YPdGa (Pnma), r2SCAN structure, axes b < a < c
functional: HSE06 + Boltzmann transport with a constant relaxation time
remark: the same calculation in r2SCAN missed its lab check on Hall coefficients for a constant mean free path
ordinary Hall coefficient R_0 at 295 K in a weak field parallel to a (negative for electron-like carriers): -0.456 ×10⁻¹⁰ m³/C
low-field ordinary Hall constant at 295 K for a field applied along the b direction (positive if hole-like): -3.40 ×10⁻¹⁰ m³/C
ordinary Hall coefficient R_0 in the low-field limit (T = 295 K, H ∥ c, negative for electrons): -0.550 ×10⁻¹⁰ m³/C
directional mean of the ordinary Hall coefficient for ω_cτ ≪ 1 at 295 K (R_H < 0 for electrons): -1.47 ×10⁻¹⁰ m³/C

reaction Ru(CH2CHCHCH2)(PhEt)* → Ru(cyclo[C(CHCH3)CHCHCHCHCH])(CH2CHCHCH2)* + H* on Ru(0001) precovered with 7.5 NH per nm², 1.59 nm² cell, PhEt: ethylbenzene
functional: RPBE//rev-vdW-DF2
remark: the reactant is unbound in this method, so this means little
activation energy from the adsorbed reactant: 0.64 eV

N on O's site in amorphous In-Ga oxide (In:Ga = 1:1), at an O site originally bonded to Ga at 1.82 Å, Ga at 2.01 Å, In at 2.16 Å, In at 2.20 Å, Fermi level at the conduction band minimum, against ½N2 and ½O2
functional: DD-PBE0
remark: a learned potential made the glass; not checked against measurements, and a related check on crystals missed; one site in one model; includes a lasting rearrangement of the glass
defect formation energy, q = -1: 3.73 eV

amorphous indium gallium zinc oxide with an atomic ratio of In:Ga:Zn = 1:3:6, Zn atom (bonded to 4 O at 1.92 to 2.11 Å), defect-free, quenched sample 1
functional: r2SCAN with semicore states
remark: such values missed their lab check; a learned potential made the glass
⁶⁷Zn NMR quadrupolar coupling parameter C_Q: 23.5 MHz

an interstitial H2 molecule in amorphous In-Ga oxide (In:Ga = 1:2), mean over sites beside voids
functional: HISS + transition-state theory with r2SCAN prefactors
remark: a learned potential made the glass; not checked against measurements
log10 rate constant (s⁻¹) for the lowest-barrier conversion of H2 into one metal-bound H and a hydroxyl, q = 0, T = 100 °C: 2.0
log10 rate constant (s⁻¹) for the lowest-barrier conversion of H2 into one metal-bound H and a hydroxyl, q = 0, T = 250 °C: 4.9
log10 rate constant (s⁻¹) for the lowest-barrier conversion of H2 into one metal-bound H and a hydroxyl, q = 0, T = 400 °C: 6.5

HfZrO4 (Pc), N on O's site, polar orthorhombic phase, Hf and Zr in alternate (001) planes, charge +1, on the O site with 2 Hf at 2.04 to 2.13 Å and 1 Zr at 2.17 Å
functional: DFT (r2SCAN)
remark: such values missed their lab check
O 1s BE shift vs. defect-free bulk in the initial-state approximation (single atom 3.1 Å from the defect centre, higher-valued of 2 environments at this distance): 0.14 eV
defect-induced change in the 1s binding energy of one oxygen atom 3.2 Å from the center of the defect (initial-state model, relative to the perfect crystal): 0.20 eV
defect-induced change in the 1s binding energy of one oxygen atom 3.3 Å from the center of the defect (initial-state model, relative to the perfect crystal): 0.31 eV
defect-induced change in the 1s binding energy of one oxygen atom 3.7 Å from the center of the defect (initial-state model, relative to the perfect crystal): 0.23 eV
initial-state E_B(defective) − E_B(pristine) for O 1s, averaged over 2 atoms 4.0 Å from the defect center: 0.29 eV
defect-induced change in the 1s binding energy of one oxygen atom 4.3 Å from the center of the defect (initial-state model, relative to the perfect crystal): 0.29 eV

non-crystalline SiO2 with 4.1 surface OH groups per square nanometer, reaction [C4H9O3P]H* + Ru(EtCp)2 → [C4H9O3P]Ru(EtCp)* + EtCpH (Ru(EtCp)2 = bis(ethylcyclopentadienyl)ruthenium) at a full inhibitor layer of butylphosphonic acid (bound by BuPO3H2 + OH* → PC4H10O3* + H2O; 3.4 per nm²), 1.45 nm² cell, gas at 10 Pa
functional: transition-state theory on r2SCAN+rVV10
remark: not checked against measurements; an upper limit; assumes that the by-product leaves freely; from a constrained structure, not a true saddle; one patch of a glass that a learned potential made; the final products' energy is unknown; the slab has a lower form; with estimated vibrations
log10(net TOF / s⁻¹) at 150 °C, without competing reactions: -29.7
log10(net TOF / s⁻¹) at 250 °C, without competing reactions: -24.6
log10(net TOF / s⁻¹) at 350 °C, without competing reactions: -21.2

the gas-phase dissociative ionization e⁻ + Bi(SH)2 → Bi(SH) + SH⁺ + 2 e⁻
functional: PBE0-D3(BJ)//ωB97X-D3(BJ)
remark: not checked against measurements
thermodynamic threshold energy at 0 K: 12.40 eV

(Lu, Nb) co-doped monoclinic HfO2 (P21/c) with 12.5% Lu and 12.5% Nb on the cation sites, stress-free, one quasi-random Hf24Lu4Nb4O64 cell
functional: DFT (r2SCAN)
remark: not checked against measurements
calculated energy gap (counting any defect levels): 3.2 eV

HCHO on fluorinated alpha-Al2O3(0001) with 15.3 bridge-bonded F per nm², coverage 0.73 per nm², intact
functional: r2SCAN+rVV10
d_min(O_ads···Al_surf), nonbonded: 3.23 angstrom
largest C-O bond length change upon adsorption: 0.003 angstrom
largest C-H bond length change upon adsorption: -0.001 angstrom

amorphous indium gallium zinc oxide with an atomic ratio of In:Ga:Zn = 1:4:1, O atom (bonded to 1 In and 2 Ga; 2.86 Å from the defect) at an O vacancy holding two H (charge 0; as two H on metals; the missing O was bonded to 1 In and 2 Ga; nearest metals Ga at 2.1 Å, Ga at 2.4 Å, In at 2.5 Å, Ga at 2.9 Å and Ga at 3.3 Å)
functional: DFT (r2SCAN)
remark: not checked against measurements; a learned potential made the glass; with the core hole its sign may differ
initial-state O 1s core-level binding energy shift relative to the O average in the defect-free film: -0.29 eV
initial-state oxygen 1s core-electron binding energy minus that of the same atom without the defect: -0.06 eV

Ga2O3 in the amorphous phase, Ga atom (bonded to 5 O; 2.55 Å from the defect) at interstitial H (charge -1; as a hydroxyl; nearest metals Ga at 2.4 Å, Ga at 2.6 Å, Ga at 2.7 Å, Ga at 2.8 Å and Ga at 2.9 Å)
functional: DFT (r2SCAN)
remark: not checked against measurements; a learned potential made the glass; metals trap two of the electrons, and in HSE06 such forms are almost never as stable as charge +1; includes a lasting rearrangement of the glass; without the cell's charged background, about 0.2 eV higher per unit of positive charge; with the core hole its sign may differ
initial-state Ga 1s core-level binding energy shift relative to the Ga average in the defect-free film: 0.00 eV
initial-state gallium 1s core-electron binding energy minus that of the same atom without the defect: 0.17 eV

dissociative (e,2e) ionization of gas-phase InH3(CO) to CO⁺ and neutral InH3
functional: CCSD(T)//ωB97X-D3(BJ)
remark: not checked against measurements
thermodynamic threshold energy at 0 K: 14.22 eV

4H-SiC:B (P63mc, [B] = 3.0×10²¹ cm⁻³, 6.25% of C sites), periodic array of neutral dopants, site beside 4 Si (quasi-cubic), at the undoped r2SCAN lattice, site symmetry 3m
functional: DFT (r2SCAN)
remark: not checked against measurements; another form is close in energy, and other methods may prefer it
average bond length around B: 1.934 angstrom
shortest B nearest-neighbor distance: 1.914 angstrom
largest first-shell B–neighbor separation: 1.941 angstrom
B off-center displacement: 0.03 angstrom
mean NN distance d_NN of the replaced atom (undoped host): 1.887 angstrom
average linear lattice strain if the cell were allowed to relax: 0.471 %

outward C diffusion at Rh(100), 1.7 C atoms/nm², from its most stable site up to 2.15 Å deep to that on the surface
functional: RPBE + harmonic transition-state theory on rescaled rev-vdW-DF2 geometries and vibrations
log10 k (k in s⁻¹) at 200 °C: 7.5
log10 k (k in s⁻¹) at 300 °C: 8.5
log10 k (k in s⁻¹) at 400 °C: 9.2

non-crystalline TiO2 with 4.1 surface OH groups per square nanometer, reaction [C5H7O2]* + HfCl4 → Cl* + [C5H7O2]HfCl3* at a full inhibitor layer of acetylacetone (enol) (bound by Hacac + OH* → C5H7O2* + H2O; 2.0 per nm²), 1.46 nm² cell, gas at 10 Pa
functional: transition-state theory on optB88-vdW//r2SCAN+rVV10
remark: not checked against measurements; a higher saddle may lie on the way; one patch of a glass that a learned potential made; with estimated vibrations
common logarithm of the forward reaction rate coefficient (per second, from the adsorbed state) at 250 °C: 1.0

the gas-phase dissociative ionization e⁻ + SiMe(OMe) → Si(OMe)⁺ + CH3 + 2 e⁻
functional: r2SCAN-D4//ωB97X-D3(BJ)
remark: not checked against measurements
thermodynamic threshold energy at 0 K: 9.29 eV

dissociation of adsorbed Al(C2H5) into Al* and C2H5* on Al/Rh-terminated RhAl(110)
functional: rev-vdW-DF2
remark: this method missed its lab check
activation energy from the adsorbed reactant: 1.36 eV

gaseous aniline, N atom (bonded to 2 H and C), isolated molecule
functional: r2SCAN+rVV10
internuclear distance of the nitrogen-hydrogen bond: 1.01 angstrom
internuclear distance of the nitrogen-carbon bond: 1.39 angstrom

gas-phase ion-pair formation e⁻ + InH(NMe3) → InH⁻ + NMe3⁺ + e⁻
functional: ωB97M-V//ωB97X-D3(BJ)
remark: not checked against measurements
thermodynamic threshold energy at 0 K: 7.98 eV

amorphous indium gallium zinc oxide with an atomic ratio of In:Ga:Zn = 3:1:2, H atom (of a hydroxyl; nearest O at 0.979 and 1.80 Å; its O has Zn at 2.14 Å (which has 5 O), In at 2.15 Å (6 O), In at 2.57 Å (6 O)) at interstitial H (charge +1; as a hydroxyl; nearest metals Zn at 2.4 Å, In at 2.5 Å, In at 2.7 Å, Ga at 3.0 Å and In at 3.0 Å)
functional: DFT (r2SCAN)
remark: such values missed their lab check, which had only other elements; a learned potential made the glass
nuclear quadrupole coupling constant C_Q of ²H: 0.251 MHz
EFG asymmetry parameter η: 0.04

CH3C(CH3)NC(CH3)(O)O* dissociation to CH3C(CH3)NC(CH3)O* + O* at the (111) surface of copper
functional: optB88-vdW//rev-vdW-DF2
remark: not checked against measurements
ΔE_r (each adsorbed species calculated separately): -0.02 eV

non-crystalline HfO2 with 6.7 surface OH per nm², reaction O-HfCl3* + H2O → O-HfCl2(OH)* + HCl (co-reactant's ligand exchange; following O-H* + HfCl4 → O-HfCl3* + HCl; the grafted Hf is bonded to one O and one OH of the surface), 1.19 nm² cell
functional: r2SCAN+rVV10
remark: one patch of a glass that a learned potential made
product-state bond length of the newly formed Hf–O bond: 1.91 angstrom

gaseous FeBr(CO)3⁺, quintet, cation of: bromotricarbonyliron
functional: ωB97X-D3(BJ)
Hirshfeld atomic charge of Fe: 0.36 e
Hirshfeld atomic charge of Br: -0.09 e
lowest sum of C and O Hirshfeld charges within one carbonyl ligand: 0.22 e
maximum Hirshfeld ligand charge q_max(CO): 0.25 e
Hirshfeld spin on Fe: 3.51
Hirshfeld spin on Br: 0.32